DFT results

| Compound | Symmetry | Case | Method | Remark | Result |
|---|---|---|---|---|---|
| thermally driven atomic layer deposition of TiSi2 on TiSi2(111) (C54 phase, Si termination) with the [Ti(N(CH3)2)4] half-cycle followed by the SiH3CH3 half-cycle | - | doses: 10 Pa for 2 s then 100 Pa for 10 s, with 5 s purges | a mean-field microkinetic model on RPBE//rev-vdW-DF2 (worse than guessing on published processes) | this model missed its lab check; growth from the precursor alone may be false; the model has no sink for the precursor's carbon, so any that stays limits growth; saturation is unsure, as dense layers rebuild the surface; no growth of TiSi2, with solid C favoured; that may be false, as this functional puts deposition too far uphill | net Si deposition per ALD cycle at 200 °C 0.00 atoms/nm²; net Ti deposition per ALD cycle at 200 °C 0.00 atoms/nm²; net Si deposition per ALD cycle at 300 °C 0.00 atoms/nm²; net Ti deposition per ALD cycle at 300 °C 0.00 atoms/nm²; net Si deposition per ALD cycle at 400 °C 0.00 atoms/nm²; net Ti deposition per ALD cycle at 400 °C 0.00 atoms/nm² |
| Si3N4 on (001)-oriented Si | - | Si atom (bonded to 4 N at 1.70 to 1.78 Å; 3.1 Å from the defect's centre; 1.6 Å into the amorphous Si3N4 from the interface) at interstitial H (charge +1; 1.5 Å into the amorphous Si3N4 from the interface) in a stack | PBEsol ΔSCF on HSE06 geometries | atoms' shifts narrowly missed their lab check; one small model of the interface; the frozen core made Si's shifts 12% too large in test molecules | XPS binding-energy shift of Si 2p from the same atom's defect-free value 0.35 eV; initial-state part of the defect-induced Si 2p BE shift (same atom, with vs. without the defect) 0.36 eV; final-state relaxation contribution to the Si 2p BE shift vs. the same atom with no defect -0.01 eV |
| HCl-induced splitting of Si(OSiH3)2F-OSiH3 (SiO2 model cluster) at its Si–O bond under aqueous conditions | - | 3 further explicit waters, etchant at 1 mol/L, its parts already together, a second alternative to the lowest path found, associative path | r2SCAN-D4/SMD//B3LYP-D4 | this method missed its lab check | Gibbs energy of activation at 25 °C taken as the largest increase from the reactants or any preceding minimum 103.6 kJ mol⁻¹ |
| non-crystalline In–Ga–Zn oxide with [In]:[Ga]:[Zn] = 5:1:3 | - | Zn atom (neighbours O at 2.06, 2.07, 2.10 and 2.22 Å; H at 1.72 Å; nearest metal Zn at 3.02 Å; 1.72 Å from the defect) at interstitial H (charge -1; as H on metal; nearest metals Zn at 1.7 Å, In at 2.0 Å, In at 3.0 Å, Zn at 3.1 Å and In at 3.5 Å) | r2SCAN meta-GGA | such values missed their lab check; a learned potential made the glass; usually not the lowest form at this charge; the sign means little, as η is near 1 | ⁶⁷Zn C_Q 15.3 MHz; ηQ 0.97 |
| interstitial H in non-crystalline In-Zn oxide of metal ratio In:Zn = 1:3 | - | 153-atom sample no. 2 | DD-PBE0 | a learned potential made the glass; not checked against measurements | (+1/-1) transition level below the conduction band minimum (most stable site for each charge state, hydride only for charge -1) -0.93 eV; CTL (+1/-1) depth from the CBM, most stable site at each charge -0.66 eV |
| freestanding (001)-oriented HfO2 thin film 6 cation layers thick, cut from the ferroelectric orthorhombic Pca2_1 phase | - | polar axis c, bare, faces named by its polarization as cut | r2SCAN+rVV10 | not checked against measurements | parent bulk phase energy with the monoclinic (P21/c) bulk set to zero 44.8 meV per cation |
| P-4m2 Si3Ge with 4.17% P substitution on the Si sublattice (1.5×10²¹ cm⁻³) | - | ordered alloy, periodic array of neutral dopants, site beside 4 Si, at the undoped r2SCAN lattice, site symmetry -42m, no spin-orbit coupling | HSE06 on r2SCAN geometries | not checked against measurements; another form is close in energy, and other methods may prefer it | penetration of the Fermi level into the rigid conduction band of the undoped host filled with as many electrons 0.540 eV; density of states at EF with the host bands unperturbed and EF shifted to give the same electron concentration 6.8e+21 per eV per cm³ |
| amorphous WO3 with 4.1 OH per nm² (a model of tungsten's native oxide) | - | reaction Hf(NEtMe)4 → Hf(NEtMe)3* + NEtMe* (Hf(NEtMe)4 = tetrakis(ethylmethylamido)hafnium), 1.46 nm² cell, gas at 10 Pa | transition-state theory on rev-vdW-DF2//r2SCAN+rVV10 | this method missed its lab check on sticking probabilities; from a constrained structure, not a true saddle; one patch of a glass that a learned potential made; with estimated vibrations | lg(k/s⁻¹) for the reaction starting from the adsorbed state, 250 °C 10.5 |
| cubic Ni | Fm-3m | interstitial chlorine atom (Cl_i), ferromagnetic, most stable site, Cl next to 6 Ni, Cl taken from HCl with release of H2 | PBEsol on rescaled RPBE geometries | not checked against measurements | energy of solution ΔE_sol (ZPE not included) 5.27 eV; energy of solution E_sol corrected for zero-point vibrations using RPBE frequencies 5.29 eV |
| amorphous Si40C44H60 (SiC:H, [H] = 42 at.%) | - | one Xe atom | PBE0-D3(BJ) on r2SCAN+rVV10 geometries | not checked against measurements; the glass is a bond-switching model | E_sol (most stable site, vs. free gas, < 0 if bound, median of 5 cells) 0.38 eV |
| O_i near the a-HfO2/a-SiO2 interface | - | 0.7 Å into the amorphous SiO2 from interface 2, bonded to 1 Hf + 1 Si at charge 0, bonded to 2 Hf + 1 Si at charge -2 | HISS | one site in one model; shallow levels aren't counted; the defect moves or rebonds away from this site; its depth differs with its charge | q(EF = E_VBM), a-HfO2 0.00 e; charge state of lowest formation energy at the conduction band minimum of amorphous HfO2 -2 e |
| Zn and Hf co-doped wurtzite AlN (12.5% and 12.5% of cation sites, respectively) | - | stress-free, one quasi-random Al36Zn6Hf6N48 cell, uniform polarization reversal through the layered hexagonal structure | DFT (PBEsol) | the same calculation in r2SCAN+rVV10 missed its lab check; real films switch at far lower fields | intrinsic coercive field from the maximum slope of the switching path, forward 17.8 MV/cm; intrinsic switching field from the maximum slope of the energy path, backward 18.3 MV/cm |
| Ru(0001) with a (2×2) overlayer of 0.25 ML O in hcp hollow sites | - | reaction aniline → C6H6N* + H* (by C-H scission, on the surface's metal atoms), 1.01 nm² cell | rev-vdW-DF2//r2SCAN+rVV10 | not checked against measurements | ΔE, separated reactants → adsorbed products, annealed surface -1.02 eV |
| vacancy–substitutional complex V_Se–Nb_Mo in a freestanding 2H-MoSe2 sheet | - | - | rev-vdW-DF2 | a lower bound, as the guest's own compounds aren't counted; not checked against measurements | formation energy of the neutral defect under Mo-rich conditions, with μ_Nb referenced to bcc Nb 1.31 eV; formation energy of the neutral defect under Se-rich conditions, with μ_Nb referenced to bcc Nb 0.38 eV |
| h-BN-like Al0.75Sc0.25N with 8.33% Ga substitution on the cation sublattice, layers constrained to be planar | - | clamped to the wurtzite phase's (0001) plane at +3% biaxial strain, one quasi-random Al32Sc12Ga4N48 cell | HSE06 on r2SCAN+rVV10 geometries | this method missed its lab check | theoretical energy band gap (counting any defect levels) 2.99 eV |
| In-substituted wurtzite AlN (33.3% cation-site substitution) | - | (0001) film at +3% biaxial strain, one quasi-random Al32In16N48 cell, uniform polarization reversal through the layered hexagonal structure | DFT (PBEsol) | the same calculation in r2SCAN+rVV10 missed its lab check; real films switch at far lower fields | intrinsic coercive field from the maximum slope of the switching path, forward 26.0 MV/cm; intrinsic switching field from the maximum slope of the energy path, backward 26.6 MV/cm |